Calculated properties

Calculations on AgCrHfS4 [P2/m] (+0.8% uniaxial strain along [100]) with PBEsol yield an atomic volume of 19.3 Å³ per atom.